At the r²SCAN level, an O atom (bonded to 1 In and 3 Zn; 2.38 Å from the defect) at an O vacancy (charge +2; the missing O was bonded to 1 Ga and 2 Zn; nearest metals Zn at 2.0 Å, Ga at 2.4 Å, Zn at 2.7 Å, Zn at 2.8 Å and Ga at 3.3 Å) in amorphous In-Ga-Zn oxide (In:Ga:Zn = 2:1:3) (remark: such values missed their lab check; a learned potential made the glass; includes a lasting rearrangement of the glass) shows a ¹⁷O quadrupole coupling C_Q (eQV_zz/h) of 1.96 MHz and a quadrupolar asymmetry of 0.86.

At the rev-vdW-DF2 + harmonic transition-state theory level, outward diffusion of F at the Co/Si-terminated CoSi2(110) surface (1.2 F atoms/nm², from its most stable site up to 2.15 Å deep to that on the surface) (remark: not checked against measurements) shows a log₁₀ rate constant (s⁻¹) at 200 °C of 10.3, a log₁₀ rate constant (s⁻¹) at 300 °C of 10.8 and a log₁₀ rate constant (s⁻¹) at 400 °C of 11.1.

At the GGA-PBEsol level, randomly placed Mn atoms on Mo sites in Mo in Im-3m (12.0 per 100 lattice sites, begun with parallel moments) (remark: from only two cells) shows a root-mean-square displacement of atoms from their ideal lattice positions of 0.04 Å and a greatest principal strain in any simulation cell with respect to the perfect crystal of equal volume, uncertain by ≤2 points of 0.1 %.

According to PBEsol ΔSCF on r2SCAN+rVV10 geometries, a Si atom (in H8NSi3; bonded to 3 H and N; one of 2 alike) of the adsorbed product of the step N-H* + SiH3(NSi2H6) → N-SiH2(NSi2H6)* + H2 on β-Si3N4(0001) slab terminated by 6.0 NH2 and 6.0 NH per square nanometer of surface (surface coverage 0.67 nm⁻²) (remark: not checked against measurements; the product may have lower forms) has a Si 2p3/2 core-level shift with respect to gaseous SiH3(NSi2H6) (its Si bound to 3 H and N) of -1.52 eV.

According to r²SCAN, wurtzite CdSe (P6₃mc) in which In replaces 6.25% of the Cd atoms, a dopant density of 1.1×10²¹ cm⁻³ (non-SOC calculation, ordered array of charge-neutral dopants, undoped r2SCAN+rVV10 cell parameters) (remark: not checked against measurements) has a Fermi level referenced to the CBM in the charged, jellium-compensated undoped cell with as many conduction electrons of 1.508 eV.

According to r²SCAN, the Ar_i defect in β-MoSi2 (remark: this charge state isn't settled; may be far off, from a poor partition) has a net atomic charge of Ar from Bader analysis, defect charge state +2 of -0.42 e, a net atomic charge of Ar from Bader analysis, defect charge state 0 of -0.39 e and a net atomic charge of Ar from Bader analysis, defect charge state -2 of -0.35 e.

According to RPBE on rescaled rev-vdW-DF2 geometries, Zn in place of one Ti atom in the top plane of the Si/Ti-terminated C54-TiSi2(131) surface (axes a < b < c) (remark: the same calculation in rev-vdW-DF2 missed its lab check on pure metals) has a formation energy of substitutional Zn on the Ti site (referenced to the elemental solids) of 1.04 eV and a segregation energy relative to the equivalent site 4.6 Å below the surface (negative if this site is favored) of -1.97 eV.

According to GGA-PBEsol, the band of the O-C stretch of CH3 bonded to O (the lower in wavenumber of 2 such; one mode per cell) at the reacting site after the step Hf-O-H* + Ti(OMe)4 → Hf-O-Ti(OMe)3* + MeOH (earlier: HfCl4 binds at O-H and loses Cl as HCl, then H2O replaces the grafted group's Cl with OH, releasing HCl (three times)) on hydroxylated (101) face of α-cristobalite SiO2 with 4.9 OH nm⁻² present as single silanols (supercell cross-section 1.6 nm²) (remark: not checked against measurements; the product may have lower forms) has a surface-normal component of the infrared intensity per cell of 27 km/mol.

At the LAK on r2SCAN geometries level, a Zn atom (bonded to 4 O; 3.43 Å from the defect) at an O vacancy (charge 0; the missing O was bonded to 1 In and 2 Zn; nearest metals Zn at 1.6 Å, Zn at 1.6 Å, In at 1.9 Å, Zn at 3.3 Å and Zn at 3.4 Å) in amorphous In-Zn oxide (In:Zn = 1:2) (remark: such values missed their lab check; a learned potential made the glass) shows a C_Q (e²qQ/h) of ⁶⁷Zn of -16.7 MHz.

At the LAK on r2SCAN geometries level, a hydroxyl's O at interstitial H (charge +1) in amorphous gallium-zinc oxide (2:1 Ga:Zn) (remark: such values missed their lab check; a learned potential made the glass; some sites include a lasting rearrangement of the glass) shows an unsigned ¹⁷O QCC (C_Q), avg. of the 8 O(1 Ga, 2 Zn) sites of 5.41 MHz.

At the r²SCAN level, F at the coincidence-lattice interface between Cu(111) and Si-terminated 3C-SiC(111) (solute at its lowest-energy site, one per 0.72 nm², with SiC strained -1.4% and -1.4% to fit a 13:9 surface-cell match at 13.9° rotation) (remark: an idealized interface, with no sites tried inside the SiC) shows a closest F-Si separation at the solute atom of 1.64 Å, an atoms-in-molecules (AIM) charge of the F solute atom of -0.92 e and a F solute Voronoi volume of 13.6 Å^3.

According to GGA-PBEsol, As on Ge's site next to interstitial O in diamond-cubic Ge in Fd-3m (at the measured lattice, charge +1, C1 symmetry, local vibrational mode: the 2nd highest of 2) has a harmonic wavenumber for a supercell of 64 lattice sites with single-k-point sampling of 428 cm⁻¹.

According to r2SCAN-D4/SMD//B3LYP-D4, the aqueous PAA oxidation of the Si-C bond of Si(OH)2F-CH2SiH3, cluster model of SiC or SiCO (3 extra explicit H2O, [etchant] = 1 M, multistep oxidation pathway) (remark: this method missed its lab check) has a largest free energy barrier at 25 °C measured from the reactants or any preceding minimum of 88.4 kJ mol⁻¹ and a per-bond log10 TST rate (rate in s⁻¹) for 1 M etchant at T = 25 °C of -2.7.

At the PBEsol on HSE06 geometries level, V_As–Si_As in zincblende GaAs (charge -1, spin 1/2, about C1 symmetry, nucleus: Ga with 3 As at 2.51 to 2.65 Å and 1 Ga at 2.90 Å, 3.57 Å from the atom with the most spin) (remark: this charge is never the stable one) shows a site spin magnetisation (Voronoi-cell integration) of 0.046 electrons.

According to r²SCAN, La_Hf–F_O in tetragonal HfSiO4 in No. 141 (charge 0, Cs symmetry, local vibrational mode: the only one, mainly a stretch of Si-F, in a phonon gap) has a fraction of the mode's kinetic energy localized on the defect's F atom of 0.63, a kinetic energy distribution (KED) fraction for one silicon atom 1.64 Å from the defect's fluorine of 0.31 and an angle between the c axis and the displacement of the defect F atom of 61 °.

At the r2SCAN+rVV10 level, the band of the antisymmetric C-H stretch of CH3 bonded to C (2 modes per cell) at the reacting site after the step O-H* + Ru(EtCp)(dmpd) → O-Ru(EtCp)* + Hdmpd (dmpd = 2,4-dimethylpentadienyl) on hydroxylated (-111) face of monoclinic-phase HfO2 with singly coordinated OH at 2.3 nm⁻² and bridging OH at 2.3 nm⁻² (supercell cross-section 1.3 nm²) (remark: such values missed their lab check in r2SCAN+rVV10; the product may have lower forms) shows an intensity-weighted mean harmonic frequency of 3086 cm⁻¹, an anharmonic frequency (Morse estimate) of 2961 cm⁻¹ and a harmonic frequency with H replaced by D of 2284 cm⁻¹.